Simulation summary

## a Si dangling bond (backed by one Ge, one O and one Si) near the interface of SiO2 on Si0.5Ge0.5(001) strained to Si, 0.7 Å into the Si0.5Ge0.5 from interface 2, total charge 0, reaction: Si-H + H′2 → Si-H′ + HH′
r²SCAN results
remark: one path at one site in one model; the reactants have a lower arrangement; the products have a lower arrangement; only H's modes are counted; the same calculation in HSE06 missed its lab check
zero-point correction to the forward barrier (with hydrogen): -0.062 eV
zero-point correction to the forward barrier (with deuterium): -0.044 eV
zero-point correction to the reverse barrier (with hydrogen): -0.052 eV
zero-point correction to the reverse barrier (with deuterium): -0.037 eV
zero-point correction to the reaction energy (with hydrogen): -0.010 eV
zero-point correction to the reaction energy (with deuterium): -0.007 eV